{"formula": "D019 YAl3", "sg": "P63/mmc", "xc": "GGA-PBE", "density [g cm⁻³]": 3.57, "energy relative to competing phases [meV per atom]": -25, "energy of cohesion [eV/atom]": 4.06, "DOS at the Fermi level [per eV per atom]": 0.38, "measured": "YAl3 (phase not stated): density 3.613 g/cm³ (X-ray density)"}
{"formula": "rhombohedral VCo3O6", "sg": "R3, #146", "xc": "r2SCAN+U", "density [g cm⁻³]": 5.57, "energy relative to competing phases [meV per atom]": 99}
{"formula": "orthorhombic Co6Fe3Pr2Si9", "sg": "Cmmm, #65", "xc": "r2SCAN meta-GGA", "density [g cm⁻³]": 6.66, "energy relative to competing phases [meV per atom]": 42, "DOS at the Fermi level [per eV per atom]": 0.27}
{"formula": "orthorhombic GaMnSr2O5", "sg": "Ima2, #46", "xc": "r2SCAN meta-GGA", "density [g cm⁻³]": 5.27, "energy of cohesion [eV/atom]": 5.27}
{"formula": "TlBi2BS5", "sg": "P21/m", "xc": "r2SCAN+rVV10", "density [g cm⁻³]": 6.16, "energy relative to competing phases [meV per atom]": 15, "energy of cohesion [eV/atom]": 3.72}
{"formula": "orthorhombic Pt2B", "sg": "Pnnm, #58", "xc": "r2SCAN meta-GGA", "density [g cm⁻³]": 16.95, "energy relative to competing phases [meV per atom]": -50, "energy of cohesion [eV/atom]": 6.14, "DOS at the Fermi level [per eV per atom]": 0.20}
{"formula": "hexagonal Pt2SbTe2", "sg": "P6_3/mmc, #194", "xc": "r2SCAN meta-GGA", "density [g cm⁻³]": 10.70, "energy relative to competing phases [meV per atom]": 33, "energy of cohesion [eV/atom]": 4.10, "DOS at the Fermi level [per eV per atom]": 0.34}
{"formula": "Mn7Ni16Si6", "sg": "Fm-3m", "xc": "r2SCAN+rVV10", "density [g cm⁻³]": 7.29, "energy relative to competing phases [meV per atom]": 45, "energy of cohesion [eV/atom]": 4.98, "DOS at the Fermi level [per eV per atom]": 0.44}
{"formula": "tetragonal GaCa4Ge", "sg": "P4/mmm, #123", "xc": "r2SCAN meta-GGA", "density [g cm⁻³]": 2.63, "energy relative to competing phases [meV per atom]": 76, "energy of cohesion [eV/atom]": 3.00, "DOS at the Fermi level [per eV per atom]": 0.58}
{"formula": "LaCrGe3", "sg": "P63/mmc", "xc": "GGA-PBE", "density [g cm⁻³]": 7.06, "energy relative to competing phases [meV per atom]": -6, "energy of cohesion [eV/atom]": 4.36, "DOS at the Fermi level [per eV per atom]": 0.43}
{"formula": "orthorhombic OsNi2Ta", "sg": "Pmmn, #59", "xc": "r2SCAN meta-GGA", "density [g cm⁻³]": 15.55, "energy of cohesion [eV/atom]": 6.59, "DOS at the Fermi level [per eV per atom]": 0.86}
{"formula": "NH4Br3", "sg": "Cm", "xc": "r2SCAN+rVV10", "density [g cm⁻³]": 3.08, "energy relative to competing phases [meV per atom]": 25, "energy of cohesion [eV/atom]": 2.76}
{"formula": "trigonal Mo2GaCsO8", "sg": "P-3, #147", "xc": "r2SCAN meta-GGA", "density [g cm⁻³]": 4.04, "energy relative to competing phases [meV per atom]": -13, "energy of cohesion [eV/atom]": 5.31}
{"formula": "orthorhombic WNa5O4N", "sg": "Cmc2_1, #36", "xc": "r2SCAN+rVV10", "density [g cm⁻³]": 4.25, "energy relative to competing phases [meV per atom]": -10, "energy of cohesion [eV/atom]": 4.49}
{"formula": "orthorhombic Mn3K2S4", "sg": "C222, #21", "xc": "GGA-PBEsol", "density [g cm⁻³]": 3.27, "measured": "Mn3K2S4 (orthorhombic): density 2.85 g/cm³ (single crystal, pycnometry)"}
{"formula": "tetragonal CuMgGe", "sg": "P4/nmm, #129", "xc": "r2SCAN meta-GGA", "density [g cm⁻³]": 5.41, "energy relative to competing phases [meV per atom]": 4, "DOS at the Fermi level [per eV per atom]": 0.28}